HSE06 run on orthorhombic NbTaZnN4 in Imma (remark: doubtful: it includes the strain energy of another functional's geometry) finished: energy of mixing from ZnTa2N4 and ZnNb2N4 in the Fd-3m structure = -0.761 meV/atom
PET-OMat-S (machine-learned potential) run on monoclinic CrMo2Nb3C6 in C2/m finished: bulk modulus = 277 GPa